At the TASK level, the (110) surface of Hf2CrIn (P4/mmm) (6.9 Å film) (remark: doubtful) shows a magnetic moment per atom of 0.52 μ_B/atom.
At the r²SCAN level, In5AlAs3Sb3 (Amm2, No. 38) (remark: doubtful: this method may have relaxed the cell to another structure than the given one) shows a DOS within ~0.4 eV of E_F of 0.358 states/eV per atom.
According to r²SCAN, FeIr2Ga4 (C2/m, No. 12) has a V/N of 14.9 A^3/atom.
According to DFT-LDA, Cd5SeS2Te2 (Cm, No. 8) (remark: doubtful: the gap is so narrow that the bands may be crossed or inverted) has a calculated bandgap energy of 0.05 eV.
According to GGA-PBEsol, Ag substituting for Bi (site 1 of 2) in rhombohedral BaBiO3 (R-3) (12.5% Ag) has a calculated ε(lowest unoccupied) − ε(highest occupied) of 0.000 eV.
According to HSEsol, a Sr2GdO4(010) slab (Pbam, No. 55) (5.0 Å thick film) has a magnetic moment per atom of 0.86 μ_B/atom.
According to vdW-DF2, the neutral Fr vacancy (V_{Fr}) in Fr4TiSe4 (I-42m, No. 121) (pure-element reservoirs, 36-atom supercell) (remark: doubtful: it includes the strain energy of another functional's geometry) has an E_form of 2.71 eV.
According to vdW-DF-cx, a Re dopant on a Si site (Re_{Si}) (site 3 of 3) in HP2-SiS2 (substitution level 1/12) has a calculated ε(lowest unoccupied) − ε(highest occupied) of 0.394 eV.